Simulation summary

compound; symmetry; case; method; result
Sb₂Te₃; -; Bi dopant on a Te site (6-fold site) in a sheet, -0.5% in-plane biaxial strain, 16.7% Bi doping; LDA; "theoretical maximum gap around the Fermi energy 0.486 eV; theoretical ε(lowest unoccupied) − ε(highest occupied) 0.000 eV"
SnGeO₄; Cmmm, no. 65; (010) facet, 13.3 Å thick; SCAN; EA 6.7 eV